Calculated properties

fluorinated monoclinic ZrO2(001), with 7.5 bridging F per nm², after replacing 5.6 O per nm² by 2 F each (1.07 nm² cell) was studied in r²SCAN+rVV10 (remark: from a provisional projection), where its pre-modification mean ICOHP of intact back-bonds to F and O at surface Zr sites that receive 2 added F equals -3.66 eV and its modified-surface average ICOHP of uncleaved back bonds to fluorine and oxygen, for surface zirconium bound to 2 of the introduced fluorine atoms equals -3.87 eV.